Simulation summary

DFT-HSE06 predicts that Tl2Ni2US4 (C2/m, No. 12) has a calculated band gap of 1.35 eV.
r²SCAN+U predicts that Ti7Cl16 (P21/c) has an electron mass (along c) of 6.2 m_e.
DFT-r2SCAN gives NiRuRh6 (P4/mmm) a field gradient Vzz (Ni) of -3.25 ×10²¹ V/m², a field gradient's asymmetry (Ni) of 0.01, a quadrupole coupling size (Ni) of 12.7 MHz, a highest NQR line (Ni) of 6.36 MHz, a field gradient Vzz (Ru) of -0.57 ×10²¹ V/m² and a field gradient's asymmetry (Ru) of 0.51.
DFT-r2SCAN gives Zr2Pt9Sb (P4/mmm, No. 123) a volume of 16.4 Å³/atom.